Computed values

Compound & System & Method & Remark & Fragmentation energy at 0 K [eV] \\
\hline
gas-phase dissociation Te(NH2)(NHtBu)⁺ → Te(NHtBu) + NH2⁺ & - & ωB97M-V//ωB97X-D3(BJ) & not checked against measurements; the ion is at best metastable & 6.09 \\
gas-phase dissociation CoCp(thf)⁺ → Co(thf) + Cp⁺ & thf: tetrahydrofuran & ωB97M-V//ωB97X-D3(BJ) & not checked against measurements & 6.20 \\
the gas-phase dissociation V(OH)(OEt)3⁺ → V(OH)(OEt)2 + OEt⁺ (rearranged) & - & ωB97M-V//ωB97X-D3(BJ) & not checked against measurements & 2.53 \\
gas-phase dissociation MoCl5(OSiMe3)⁻ → MoCl5⁻ + OSiMe3 & - & ωB97M-V//ωB97X-D3(BJ) & not checked against measurements; far from the other functionals & 2.68 \\
gas-phase dissociation Ti(OMe)4(AsH3)⁺ (in loosely held pieces) → Ti(OMe)3(AsH3)⁺ + OCH3 & - & ωB97M-V//ωB97X-D3(BJ) & not checked against measurements & 2.14 \\
the gas-phase dissociation GeCl2(NMe2)⁺ → GeCl2 + NMe2⁺ (rearranged) & - & ωB97M-V//ωB97X-D3(BJ) & not checked against measurements; the ion is at best metastable & -0.46 \\
the gas-phase dissociation SbMe2(OSiMe3)⁺ → SbMe(OSiMe3)⁺ + CH3 & - & ωB97M-V//ωB97X-D3(BJ) & not checked against measurements & 1.59 \\
the gas-phase dissociation LaCp2(SiH3)⁺ (rearranged) → LaCp(SiH3)⁺ (rearranged) + Cp & - & ωB97M-V//ωB97X-D3(BJ) & not checked against measurements & 2.54 \\
the gas-phase dissociation As(NEt2)2(OH)⁻ → As(NEt2)2⁻ + OH & - & ωB97M-V//ωB97X-D3(BJ) & not checked against measurements; the ion is at best metastable & 2.15 \\
the gas-phase dissociation SbCl2(NEt2)⁺ → SbCl(NEt2)⁺ + Cl & - & ωB97M-V//ωB97X-D3(BJ) & not checked against measurements; the ion is at best metastable & 2.24 \\